A defect pair of phosphorus incorporated on the tellurium sublattice and arsenic incorporated on the tellurium sublattice in zinc-blende cadmium telluride (space group No. 216) (charge state +2, C1 symmetry) was studied in r2SCAN (remark: the defect has a further local mode, which wasn't calculated), where its bond length r(P–As) at the defect centre (64-site cell, one-point Brillouin-zone sampling) equals 2.334 Å and its net spin magnetic moment equals 0 μ_B.

The recoil ejection of GaCl from the surface of GaN(0001) partially Cl-terminated, 3 Cl to every 4 top-layer Ga (GaCl with its bridging ligands kicked collectively along the outward normal, 3 Ga–N + 1 Ga–Cl + 1 Cl–Ga bonds to the surface, Ga depth 2.12 Å below the top atom, cell area 1.05 nm², 0 K) was studied in r2SCAN, where its mean Bader charge on the bonded Cl neighbors before the kick equals -0.59 e, its mean Bader charge on the bonded Ga neighbors before the kick equals 1.62 e and its mean Bader charge on the bonded N neighbors before the kick equals -1.57 e.

Within ωB97M-V//ωB97X-D3(BJ), the gas-phase adduct of Rh(OH)₂F₄ with H₂O preceding protonolysis to Rh(OH)₃F₃ and HF (spin multiplicity 4) (remark: not checked against measurements) is found to have an enthalpy relative to the separated reactants at 298 K of -59.4 kJ mol⁻¹.

As on Ga's site near the interface of Al2O3 on In0.5Ga0.5As(110) (9.1 Å into the In0.5Ga0.5As from interface 2, the lower (110) face of In0.5Ga0.5As against Al2O3, at a site bonded to 4 As) was studied in HSE06 (remark: one site in one model; shallow levels aren't counted), where its stable charge state at the VBM of In₀.₅Ga₀.₅As equals 2 e and its stable charge state for the Fermi level at the In₀.₅Ga₀.₅As conduction band minimum equals 1 e.

Within B3LYP-D4/C-PCM, the second intermediate in the aqueous cleavage of the Si-O bond of Si(OH)2-O in the ring Si(OH)2O(SiH2O)4 (a cluster model of SiO2) by H3PO4 with H3O⁺ (3 further explicit waters, etchant at 1 mol/L, its parts already together, associative path; at this point: adduct) is found to have a silicon–oxygen separation along the bond to the leaving group of 1.941 Å.

A surface Zr atom (bonded to 6 O, and to O of the adsorbate; 1.3 Å below the adsorbate-free surface's top heavy atom) beside reacted dicobalt hexacarbonyl tert-butylacetylene (rearranged) on hydroxylated (-111) face of monoclinic-phase ZrO₂ bearing 4.5 bridging OH groups per square nanometer (coverage 0.75 × 10¹⁴ cm⁻²) was studied in r2SCAN+rVV10 (remark: other products may be lower), where its min. Zr-O bond distance equals 2.05 Å, its max. Zr-O bond distance equals 2.39 Å and its surface–adsorbate Zr–O bond length equals 2.20 Å.

A defect pair of a vacancy on the oxygen sublattice and niobium incorporated on the hafnium sublattice in monoclinic hafnium oxide (space group No. 14) (charge -3, spin 1, on the O site with 3 Hf at a mean 2.08 Å, about C1 symmetry, nucleus: O with 2 Hf at 1.99 to 2.06 Å and 1 Nb at 2.10 Å, 2.1 Å from the atom with the most spin) was studied in HSE06 (remark: the ground state is unsure), where its local p-channel spin population (PAW-sphere projection) equals 0.005 electrons.

Within rev-vdW-DF2, the surface reaction Rh(acac)2(ads) + H(ads) → Rh(acac)(ads) + Hacac(ads) on Rh(100) (Hacac: acetylacetone (enol), acac: acetylacetonate) (remark: this method puts whole depositions too far uphill) is found to have a ΔE_rxn (species adsorbed separately) of -0.21 eV.

Within r2SCAN, a defect pair of a hydrogen interstitial defect and a vacancy on the phosphorus sublattice in zinc-blende gallium phosphide (space group No. 216) (charge +2, C3v symmetry, local vibrational mode: the highest of 2, mainly a stretch of Ga-H) is found to have a mode frequency (harmonic) of 1551 cm-1, a harmonic wavenumber for a supercell of 64 lattice sites with single-k-point sampling of 1542 cm-1 and an ω_harm (defect H → D) of 1104 cm-1.

Within r2SCAN, a regular Si-Si bond with added H and Cl near the interface of Si4O5N2 on Si(001) (Si side of interface 1, d = 1.0 Å) (remark: one site in one model; one charge is only metastable; the defect moves or rebonds away from this site; its rebonding leaves an atom further out short of a bond; the same calculation in HSE06 missed its lab check) is found to have an ε(0/-1) − E_VBM, Si of 1.74 eV.

Within r2SCAN+rVV10, the band of the Si-O stretch of O bonded to Mo and Si (mixed with the Si-O stretch of OH bonded to Si; Mo-O stretch of O bonded to Mo and Si; one mode per cell) at the reacting site after the step O-MoCl4* + N2H4 → O-MoCl3(NHNH2)* + HCl (earlier: MoCl5 binds at O-H and loses Cl as HCl) on (101)-oriented alpha-cristobalite SiO₂ with 4.9 Q3 Si-OH surface sites per nm² (1.6 nm² per periodic cell) (remark: such values missed their lab check in r2SCAN+rVV10; the product may have lower forms) is found to have a harmonic normal-mode frequency of 989 cm-1 and a harmonic wavenumber with deuterium substituted for hydrogen of 987 cm-1.

An In atom (neighbours O at 2.10, 2.14, 2.15, 2.19 and 2.28 Å; nearest metal Zn at 2.96 Å; 5.27 Å from the defect) at an O vacancy holding one H (charge 0; as H on metal; the missing O was bonded to 3 In and 1 Zn; nearest metals Zn at 1.8 Å, In at 2.2 Å, In at 2.4 Å, In at 2.6 Å and Zn at 3.0 Å) in InGaZnO₄ with an amorphous structure was studied in LAK on r2SCAN geometries (remark: not checked against measurements; a learned potential made the glass; it may ionize in a larger cell; the isotropic part lacks core polarization; this form is never the stable one in HSE06), where its isotropic hyperfine interaction with the indium-115 nucleus equals 74.0 MHz, its smallest-magnitude principal value of the ¹¹⁵In hyperfine tensor equals 73.0 MHz, its second-strongest principal hyperfine coupling to the indium-115 nucleus equals 73.0 MHz and its largest-magnitude principal value of the ¹¹⁵In hyperfine tensor equals 76.0 MHz.

Yttrium diffusing by the vacancy mechanism in hexagonal VN (vanadium nitride) (space group No. 187) (substituting for V, as a complex with a vacant V site) was studied in RPBE on r2SCAN geometries (remark: not checked against measurements; a structure wasn't relaxed in its final electronic state), where its binding energy of the solute–vacancy pair (positive values mean binding) equals 1.30 eV.

Within PBEsol, the band of the Si-N stretch of NH2 bonded to Ru and Si (mixed with the motion of the slab's own bonds; one mode per cell) at the reacting site after the step Ru(dmbd)(CO)3 → Ru(dmbd)(CO)2* + CO (dmbd = 2,3-dimethylbutadiene) on (0001) face of beta-Si₃N₄ carrying 6.0 NH₂ sites and 6.0 NH sites per nm² (1.5 nm² per periodic cell) (remark: the product may have lower forms) is found to have an average length of the bonds undergoing the stretching vibration of 1.791 Å.

Within HSE06-D3(BJ)//r2SCAN+rVV10, the reaction O-H* + O-Al(OH)2* → (O)2Al(OH)* + H2O (condensation; following O-H* + AlMe3 → O-AlMe2* + CH4 and then O-AlMe2* + H2O → O-AlMe(OH)* + CH4 and then O-AlMe(OH)* + H2O → O-Al(OH)2* + CH4; the grafted Al is bonded to one O and one OH of the surface) on hydroxylated α-Al₂O₃(0001), with 15.3 bridging OH per nm² (A_cell = 1.37 nm²) (remark: not checked against measurements) is found to have an energy barrier of 0.77 eV and an E_a,rev (from adsorbed products) of 0.39 eV.

Tungsten at a substitutional site in diamond (carbon) (charge 0, spin 1, about Td symmetry, nucleus: C with 4 C at 1.54 Å, 3.57 Å from the atom with the most spin, mean of 6 alike) was studied in HSE06, where its isotropic ¹³C hyperfine coupling constant equals 0.01 MHz, its b(¹³C) (where A∥ = a + 2b) equals 0.44 MHz and its net spin within the atom's Voronoi cell equals 0.000 electrons.

A C atom (in C4H10Al; bonded to 2 H, C and Al, and to Al of the surface) of reacted AlEt3 (split into C4H10Al (on Al and N) and C2H5 (on Al)) on clean (10-10)-oriented AlN surface (coverage 1.08 × 10¹⁴ cm⁻²) was studied in r2SCAN on r2SCAN+rVV10 geometries (remark: other products may be lower), where its net Bader charge of the carbon atom in the ground state equals -0.88 e, its net Bader charge of the core-ionized carbon atom, core-hole charge included equals -1.45 e and its ΔN_Bader of the adsorbate (core-hole state minus ground state, overestimates charge transfer) equals 0.18.

a near-interface Ge dangling bond with two Si and one Ge back-bonds at SiO₂ on strain-relaxed Si₀.₅Ge₀.₅(001) (1.4 Å into the Si0.5Ge0.5 from interface 1, total charge 0, reaction: Ge• + H2 → Ge-H + H) was studied in r2SCAN (remark: one path at one site in one model; the same calculation in HSE06 missed its lab check), where its reaction energy at infinite separation of reactants and products equals 1.58 eV.

Within LAK on r2SCAN geometries, an O atom (bonded to 2 In and 1 Ga; 3.81 Å from the defect) at interstitial H (charge -1; as a hydroxyl; nearest metals In at 2.8 Å, In at 2.9 Å, Ga at 2.9 Å, In at 3.0 Å and In at 3.1 Å) in amorphous In-Ga oxide (In:Ga = 2:1) (remark: such values missed their lab check; a learned potential made the glass; metals trap two of the electrons, and in HSE06 such forms are almost never as stable as charge +1; includes a lasting rearrangement of the glass) is found to have a nuclear quadrupole coupling constant C_Q of ¹⁷O of 3.78 MHz.

Within ωB97M-V//ωB97X-D3(BJ), the metathesis reaction MoH(O)₂Br + AlH₃ → MoH₂(O)₂ + AlH₂Br in the gas phase (remark: not checked against measurements) is found to have a reaction enthalpy ΔH_r (298 K) of -12.7 kJ mol⁻¹, a reaction Gibbs energy Δ_rG at 100 °C and 1 bar of -15.0 kJ mol⁻¹, a reaction Gibbs energy Δ_rG at 200 °C and 1 bar of -15.5 kJ mol⁻¹, a reaction Gibbs energy Δ_rG at 300 °C and 1 bar of -16.1 kJ mol⁻¹ and a reaction Gibbs energy Δ_rG at 400 °C and 1 bar of -16.6 kJ mol⁻¹.

P_Si–H complex near the interface of HfO₂/SiO₂ on Si₀.₇₅Ge₀.₂₅(001) strained to Si (2.1 Å into Si₀.₇₅Ge₀.₂₅ from interface 1 (top (001) face of Si₀.₇₅Ge₀.₂₅, in contact with SiO₂)) was studied in HISS (remark: one site in one model; one charge is only metastable; includes a wider rearrangement of the stack; its depth differs with its charge; the same calculation in HSE06 missed its lab check), where its +2/+1 trap level above the Si₀.₇₅Ge₀.₂₅ valence band edge equals -0.20 eV, its +2/0 trap level above the Si₀.₇₅Ge₀.₂₅ valence band edge equals -0.43 eV and its +1/0 trap level above the Si₀.₇₅Ge₀.₂₅ valence band edge equals -0.65 eV.

Pd on Mg's site in Mg3CdTe4 (space group P-43m) (an ordered alloy, with the pure elements as reservoirs) was studied in r2SCAN+rVV10 with HSE06 band edges (remark: not checked against measurements), where its defect formation enthalpy with the Fermi energy at midgap equals 3.13 eV and its favored charge state for the Fermi level at the gap center equals 0.00 e.

Within r2SCAN, Zn_Al at the Σ3 (111)[1-10] STGB in CsCl-type NiAl (solute coverage of one atom per 0.57 nm²) (remark: not checked against measurements; the fracture surfaces are metastable) is found to have a Rice-Wang ΔW_sep per solute, most favorable free-surface site on either side of the fracture (< 0 embrittling) of -0.35 eV, a work of separation with solute minus that without, per area (solute at the most stable site of either fracture surface) of -0.10 J m-2 and a fracture-surface segregation energy, lowest over the sites of both surfaces, relative to substitutional solute in bulk NiAl (negative = attractive) of -0.34 eV.

the gas-phase dissociative electron attachment e⁻ + CrCp(CO)(NO) → CrCp(NO)⁻ + CO was studied in B2GP-PLYP-D3(BJ)//ωB97X-D3(BJ) (remark: not checked against measurements), where its reaction threshold energy from thermochemistry at 0 K equals -0.27 eV.